First-principles data

We ran r²SCAN+rVV10 on 5-atom iron cluster on the (0001) surface of ruthenium (lowest-energy 3D or upright configuration) (remark: the program warned about an electronic state) and found that its minimum intra-cluster Fe-Fe bond length is 2.37 Å, its distance to the nearest surface Ru atom is 2.42 Å, its Bader charge transfer from the cluster to the support (positive when the cluster loses electrons) is 1.18 e, its Σm_Hirshfeld over the cluster atoms (spin only) is 16.2 μB and its E_adh (vs. isolated cluster at its as-adsorbed geometry, positive if bound) is 11.96 eV.

When electron-impact cracking of CCl2I gas to CCl2⁺ + I + 2e⁻ is calculated with r²SCAN-D4//ωB97X-D3(BJ) (remark: not checked against measurements), the thermochemical threshold at 0 K is 10.72 eV.

When a Ga atom (neighbours O at 1.80, 1.91, 1.94 and 1.95 Å; nearest metal Zn at 2.79 Å; 2.25 Å from the defect) at an O vacancy holding two H (charge +1; as two H on metals; the missing O was bonded to 2 In, 1 Ga and 1 Zn; nearest metals Ga at 1.7 Å, Zn at 2.0 Å, In at 2.6 Å, In at 2.9 Å and Ga at 3.1 Å) in underdense amorphous InGaZnO4 of density 5.53 g/cm³ is calculated with r²SCAN (remark: a learned potential made the glass; the structure isn't a minimum in HSE06; this method's Ga and In couplings were 30 to 70% too small in two measured radicals; the isotropic part lacks core polarization; this form is never the stable one in HSE06), the ⁶⁹Ga isotropic hyperfine coupling constant is -80.6 MHz, the principal value of A(⁶⁹Ga) with the smallest magnitude is -66.9 MHz, the ⁶⁹Ga hyperfine coupling Ayy (intermediate-magnitude principal value) is -86.7 MHz and the largest-magnitude principal value of the ⁶⁹Ga hyperfine tensor is -88.2 MHz.

When S substituting for Al at the Σ5 (310)[001] symmetric tilt grain boundary in L12 Al3Sc (one solute atom per 1.06 nm²) is calculated with RPBE (remark: not checked against measurements), the change in ideal work of separation per segregant atom, Rice-Wang thermodynamic model, segregant at its most favourable site on either fracture surface (negative if embrittling) is -1.21 eV.

We ran ωB97M(2)//PBE0-D3(BJ) on the gas-phase reaction Ti(NMe2)2(OiPr)2 → Ti(NMe2)2(OiPr) + OiPr (remark: not checked against measurements) and found that its DH_298 (bond dissociation enthalpy) is 441.7 kJ mol⁻¹.

We ran r²SCAN+rVV10 on the reaction Si-O + HCl → Si-Cl + H-O of one molecule with one Si-O bond in amorphous carbon-doped silicon oxide (SiCOH) with a methyl/Si molar ratio of unity (represented by Si22C22O33H66) (at one 1.64 Å bond picked for a low transition state, with the attacked Si bonded to O at 1.62, O at 1.64, O at 1.65 and C at 1.84 Å, and the leaving O to 2 Si at an angle of 127° to the bond) (remark: the glass is a bond-switching model) and found that its ΔZPE of the pre-reaction complex (vs. free molecule + bare glass) is 0.05 eV and its ZPE correction to ΔE_rxn (relative to the separated gas molecule and glass) is 0.13 eV.

We ran r²SCAN+rVV10 on benzotriazole adsorbed on bare NiAl(110) (not dissociated, surface concentration 1.08E14 cm-2) and found that its shortest bond from adsorbate N to surface Al is 2.01 Å, its shortest bond from adsorbate N to surface Ni is 1.91 Å and its largest change in nitrogen-nitrogen bond length on adsorption is 0.041 Å.

When an iron atom occupying a silicon lattice site (Fe(Si)) in 3C-SiC (q = +1, 1 unpaired spin, without phonon-carrier scattering) is calculated with r²SCAN + T-matrix and Boltzmann transport (remark: this method missed its lab check on dopants that give free carriers; the defect's scattering is probably a little low; leaves out scattering by the defect's spin or reorientation; may not be converged in the phonon mesh), the κL at 300 K with 1 × 10¹⁷ defects/cm³ is 504 W/mK, the kL (300 K, defect conc. 1e18 cm⁻³) is 494 W/mK, the κL at 300 K with 1 × 10¹⁹ defects/cm³ is 431 W/mK, the 300 K lattice thermal conductivity at a defect density of 1E20 cm-3 is 272 W/mK and the κ_lat(300 K) at a defect concentration of 1×10²¹ cm⁻³ is 131 W/mK.